DFT results

With rVV10, we obtain for NbF2Cl2 (P2/c, #13) (P = 4.5 GPa) a density of states within about 0.2 eV of the Fermi level of 1.032 states/eV per atom.

With r2SCAN+rVV10, we obtain for isoferroplatinum (FePt3) (ε_biax = +0.8% in the (001) plane) (remark: not the ground state) a density of states within about 0.2 eV of the Fermi level of 0.749 states/eV per atom, a mean Fermi velocity of 4.190 10⁵ m/s, a spin polarisation near the Fermi level of -25.93 % and a largest spin moment on one atom of 3.519 μB. Experiment gives unstrained FePt3 (Cu3Au type, Pm-3m) an ordered moment of 3.3 μB (for Fe, atomically ordered, neutron diffraction).

Calculations on OsN2 (Pnnm) with r2SCAN yield a density of states within about 0.2 eV of the Fermi level of 0.259 states/eV per atom.

Calculations on CdHg2MnS4 (Cm, #8) with PBEsol (remark: not the ground state) yield a density of states within about 0.2 eV of the Fermi level of 0.041 states/eV per atom, a spin polarisation near the Fermi level of 81.61 % and a largest spin moment on one atom of 4.135 μB.

Calculations on ZrPt5 (Cmmm) with AM05 yield a density of states within about 0.2 eV of the Fermi level of 0.748 states/eV per atom.

Calculations on ZrPtGa (P63/mmc) with r2SCAN+SOC yield a density of states within about 0.2 eV of the Fermi level of 0.530 states/eV per atom.

Calculations on TaO (P4/nmm) (-1.2% uniaxial strain along [001]) with AM05 yield a density of states within about 0.2 eV of the Fermi level of 0.571 states/eV per atom, a mean Fermi velocity of 4.538 10⁵ m/s, an energy relative to the unstrained cell of 1.608 meV/atom and a uniaxial stress, positive in tension of -4.252 GPa.

Calculations on Ba2MgAu (P3m1, #156) with PBEsol yield a density of states within about 0.2 eV of the Fermi level of 1.109 states/eV per atom, a shear modulus (Hill average) of 6.38 GPa, a Young's modulus (Hill average) of 16.62 GPa, an elastic constant C11 of 24.90 GPa, an elastic constant C12 of 10.64 GPa and an elastic constant C13 of 7.64 GPa.

Calculations on LaYP2 (P4/mmm) with LDA yield a density of states within about 0.2 eV of the Fermi level of 0.119 states/eV per atom.

With LDA, we obtain for MgTiGa2 (P4/mmm, #123) a density of states within about 0.2 eV of the Fermi level of 0.383 states/eV per atom and a mean Fermi velocity of 5.195 10⁵ m/s.

Calculations on HfPd2 (I4/mmm, #139) with r2SCAN+D3(BJ)-ATM yield a density of states within about 0.2 eV of the Fermi level of 0.570 states/eV per atom and a mean Fermi velocity of 4.329 10⁵ m/s.

Calculations on L21 CrCo2Al (ε_biax = +2% in the (001) plane, all other strains zero) with optB88-vdW yield a density of states within about 0.2 eV of the Fermi level of 1.066 states/eV per atom, a mean Fermi velocity of 1.166 10⁵ m/s, a spin polarisation near the Fermi level of 98.22 %, a largest spin moment on one atom of 1.564 μB, an energy relative to the unstrained cell of 11.74 meV/atom and a mean in-plane stress, positive in tension of 7.889 GPa.